Formula	Space group	Case	Theory	Result
orthorhombic germanium(II) selenide	-	+0.75% uniaxial strain along [010]	r2SCAN+rVV10	longest distance from Se to its first shell of neighbours 2.569 Å; mean transverse strain -0.356 %
ZrTiSe2S2	P2/m	+1.5% biaxial strain in the (100) plane	HSE06+D3	longest distance from Se to its first shell of neighbours 2.677 Å; strain normal to the (100) plane -0.596 %